Simulation summary

formula, symmetry, case, functional, result
RbAg3Au2, P6/mmm, -, "phonons alone in PBEsol, at 300 K, with spin-orbit coupling", phonon-limited electrical resistivity at 300 K including spin-orbit coupling 8.38 uOhm cm; electron mean free path at 300 K including spin-orbit coupling 22.3 nm
ThBi2O4Cl2, "I4/mmm, No. 139", -, DFT-HSE06, mean atomic volume 18 Å^3/atom
Mn3CuN4, "I4/mmm, No. 139", (1 0 0)-oriented surface, DFT-r2SCAN, work function 4.1 eV
Al2ZnPtPd2, "Pmc21, No. 26", -, DFT-r2SCAN, G 39 GPa; E-modulus 109 GPa
Ag3Mn, "Imma, No. 74", (1 1 4)-oriented surface, DFT-r2SCAN, E_surf 1.1 J/m^2
LiIn3As2Se2, P-4m2, (114) surface, r2SCAN+rVV10, E_surf 0.6 J/m^2
Al7Sb9, "F-43m, No. 216", -, r2SCAN+rVV10, mass per unit volume 4.40 g/cm^3; energy relative to competing phases 96 meV atom⁻¹; E_coh per atom 3.32 eV atom⁻¹; electronic DOS g(EF) 0.14 per eV per atom
Mo2Al2BiSmO12, "Pc, No. 7", -, r2SCAN+U, G 95 GPa; E-modulus 234 GPa
Ti3GeO8, "Cmmm, No. 65", -, r2SCANh, E_form -3.0 eV atom⁻¹
Sn3BaS4, "Pm, No. 6", -, phonons at Γ and the response to a field (r2SCAN+rVV10), AMSET input static dielectric constant ε0 24.3; effective POP energy 25 meV
AgMg2B2, "R-3m, No. 166", -, r2SCAN+rVV10, net spin moment 0.0 μ_B/atom
ZrSe2S, "P21/m, No. 11", carriers: both, HSE06 with spin-orbit coupling where it matters, electron effective mass 0.30 m_0